ScAlN2 (space group Pmc21) by r2SCANh -> calculated bandgap 2.84 eV
AgAuTa6 (space group P4/mmm), (2+2) SL by r2SCAN -> calculated bandgap 0.00 eV
ordered Sc0.5In0.5N (space group P-4m2), (1+1) SL by TPSS -> calculated bandgap 1.15 eV
ordered TiSe0.5S0.5 (space group P-6m2), (1+1) SL by r2SCAN+rVV10 -> density of states within about 0.4 eV of the Fermi energy 0.608 states/eV per atom
Cu3Au-type MnNi3 by LDA -> formation energy per atom -0.04 eV/atom
Mg4ZnHgAs4 (space group P3m1), 1 + 1 superlattice by WC (remark: doubtful: the gap is so narrow that the bands may be inverted) -> average electron effective mass 0.04 m₀
ordered Al0.5In0.5Se (space group Pmmn), (2+2) SL by PBEsol -> formation energy per atom -0.55 eV/atom
TiV3 (space group P4/nmm) by r2SCAN+D3(BJ) -> formation energy per atom 0.04 eV/atom
aluminium antimonide (space group P4_2/mnm) by PET-OMAD-S (machine-learned potential) -> formation energy per atom -0.05 eV/atom [expt.: AlSb (zincblende, F-43m): formation enthalpy -50.4 kJ/mol, or -0.261 eV/atom (298.15 K)]
ordered Ta0.5Nb0.5As2 (space group P2/m), (1+1) SL by r2SCAN -> mean interatomic distance between niobium and its 11 nearest neighbouring atoms 2.866 angstrom, mean interatomic distance between tantalum and its 11 nearest neighbouring atoms 2.863 angstrom
BaGaNi2 (space group R-3m) by r2SCAN -> calculated density 6.481 g/cm^3, average nearest-neighbor distance 2.576 angstrom, cell parameter a 4.184 angstrom, mean interatomic distance between nickel and its 6 nearest neighbouring atoms 2.453 angstrom
Ir2Mg2TiVZn2 (space group P-4m2), (1+1) SL by LAK (remark: doubtful: it includes the strain energy of another functional's geometry) -> formation energy per atom -0.45 eV/atom
N2TaY (space group P6_3/mmc) by PBEsol -> formation energy per atom -1.66 eV/atom
Al2SnBi2 (space group I4/mmm) by r2SCAN (remark: doubtful: it relaxed to a cell whose proportions differ from the given one's by over 8%) -> formation energy per atom 0.27 eV/atom
Co3Ni3Ru2Ta2Ti2 (space group R3m), (2+2) SL by PBEsol -> formation energy per atom -0.27 eV/atom
Pd3Pt3Ti2 (space group R-3m), (2+2) SL by PBEsol (remark: doubtful: the average over energy may be far from the value at the Fermi level itself, and can even change the other way) -> density of states within about 0.4 eV of the Fermi energy 0.694 states/eV per atom
ordered TiFeIrAl0.5Ga0.5 (space group P-4m2), (1+1) SL by r2SCAN (remark: doubtful) -> average electron effective mass 0.55 m₀
Ba2Ca4SeTe5 (space group C2/m) by PBEsol -> cell volume per atom 33.7 Å³/atom
ordered Pd3Se0.5S0.5 (space group Amm2), (1+1) SL by r2SCAN -> formation energy per atom -0.24 eV/atom
AgCuMg4Ru2 (space group P4/mmm), (1+1) SL by HSE12s -> calculated bandgap 0.00 eV
LaYAu2O4 (space group P-6m2), 2 + 2 superlattice by PBEsol -> formation energy per atom -2.24 eV/atom
SeZr (space group Cmcm) by r2SCAN -> formation energy per atom -1.46 eV/atom
CrHfN4Ti2 (space group Cm) by PBEsol -> density of states within about 0.4 eV of the Fermi energy 0.305 states/eV per atom, spin polarization near EF -25.38 %, largest atomic spin magnetic moment 1.155 μB
Mo3Si2V3 (space group R-3), (2+2) SL by LDA -> density of states within about 0.4 eV of the Fermi energy 0.528 states/eV per atom
AgCo2Sn (space group P4/mmm) by PBEsol -> K0 167 GPa
CdPbZr6 (space group P4/mmm), (1+1) SL by PET-MAD-S 1.6 (machine-learned potential) -> formation energy per atom -0.16 eV/atom
ordered CuIn0.5Al0.5STe0.5Se0.5 (space group P1), (3+3) SL by PBEsol -> directionally averaged hole effective mass (harmonic mean) 0.309 m₀
Ge3Pd4Sr2Zn (space group P-4m2) by vdW-DF3-opt1 (remark: doubtful: it includes the strain energy of another functional's geometry) -> formation energy per atom -0.71 eV/atom
GdLaO8Ta2 (space group P-1), (2+2) SL by PBEsol -> formation energy per atom -3.33 eV/atom
AsMg2PSr (space group Cmmm), (1+1) SL by r2SCAN -> formation energy per atom -1.02 eV/atom
CuNiRh4W2 (space group P4/mmm), (1+1) SL by AM05 -> density of states within about 0.4 eV of the Fermi energy 0.723 states/eV per atom
MgNiPdSi2Sr (space group P2/m), (1+1) SL by PBEsol -> formation energy per atom -0.61 eV/atom